DFT results

GGA-PBE gives a TaMoC2(11-20) slab (P-6m2, hexagonal) (8.9 Å film) (remark: doubtful: it includes the strain energy of another functional's geometry) a surface formation energy of 3.00 J/m².
GGA-PBEsol predicts that the (10-10) surface plane of cobalt monoselenide (CoSe) (P63/mmc, hexagonal) (6.2 Å film) has a surface formation energy of 0.60 J/m².
PET-OMat-S (machine-learned potential) gives the (11-20) surface of TiMoC (P3m1) (4.5 Å film) a surface formation energy of 2.92 J/m².
SevenNet-l3i5 (machine-learned potential) gives an InCu3O2(1 0 0) slab (P2, monoclinic) (13.7 Å film) a surface formation energy of 0.40 J/m².